First-principles data

compound & symmetry & system & expt. & theory & remark & result \\
\hline
CaBe$_{2}$P$_{2}$ & P$\bar{3}$m1 & - & - & r2SCAN meta-GGA & - & B$_{0}$ 85 GPa \\
LuSnSbO$_{6}$ & P312 & - & - & r2SCAN, harmonic & - & r2SCAN wavenumber of the lowest Γ-point optical phonon (negative when imaginary) 124 cm-1; max. phonon frequency at q = 0 (r2SCAN, without NAC) 684 cm-1; minimum r2SCAN phonon frequency at cell-doubling zone-boundary points (negative if imaginary) 58 cm-1; frequency of the leading phonon instability in r²SCAN (negative, 0 if no mode is unstable) 0 cm-1; maximum phonon frequency (r2SCAN) 699 cm-1; average phonon frequency ⟨ω⟩ calculated with r2SCAN 374 cm-1 \\
Al$_{2}$TeS$_{2}$ & I4$_{1}$md & - & - & HSE06 hybrid DFT & - & calculated bandgap energy 3.5 eV \\
Ta3O7F & Cmmm & element: O, site: O2 & - & the Bethe-Salpeter equation for an X-ray absorption spectrum (on r2SCAN's bands) & at one of O's 3 sites & Bethe–Salpeter O 1s photoabsorption cross section at the lowest-energy peak 2.82 Mb \\
NaCl-type lanthanum monoxide & - & - & - & r2SCAN meta-GGA & - & r2SCAN square-wire resistivity ρ (w = 8 nm, T = 300 K, any SOC correction included) 41.0 μΩ-cm; electron transport relaxation time τ$_{tr}$ at 300 K (Drude model, r2SCAN, incl. any SOC correction) 3.4 fs; ρ$_{ph}$(77 K) from Ziman's formula (r2SCAN, with any SOC correction) 5.30 μΩ-cm; plasma energy ħω_p calculated with r2SCAN, including any SOC shift 6.67 eV; phonon-limited TCR at 300 K (r2SCAN, including any SOC correction) 0.365 % per K; ρ$_{max}$/ρ$_{min}$ over crystal directions 1.00 \\
CuGaGeS4 & I-4 & - & - & HSE06 hybrid DFT & - & calculated direct band gap 2.83 eV \\
Bi3Se4 & R-3m & - & - & r2SCAN+rVV10 & - & net spin moment 0.0 Bohr magnetons per atom \\
Y$_{3}$Zr$_{2}$N$_{4}$ & P$\bar{3}$m1 & - & - & DFT (PBEsol) & - & V/N 15 A^3/atom \\
Ti3H4 & Fd-3m & - & - & r2SCAN, with independent particles & - & thin-film extinction coefficient (k) at λ = 365 nm 3.01; refractive index n of the film at 365 nm 2.22 \\
chalcopyrite CdSiAs2 & I-42d & - & band gap 1.6 eV, band gap 1.55 eV (chalcopyrite, 298 K, direct), density 5.117 g/cm³ (chalcopyrite, X-ray) & HSEsol & - & calculated direct band gap 1.54 eV; calculated E$_{gap}$ with SO coupling 1.49 eV; ρ 5.17 g cm⁻³; energy above the convex hull of competing phases -54 meV per atom \\
Cu$_{2}$BeGeTe$_{4}$ & I$\bar{4}$ & - & - & HSE06 hybrid DFT & - & formation energy from the elements -0.3 eV atom⁻¹ \\
Ba$_{2}$CuZn & P6$_{3}$/mmc & - & - & r2SCAN meta-GGA & - & lowest principal resistivity ρ$_{min}$ at 300 K (phonon scattering only) 45.60 μΩ-cm \\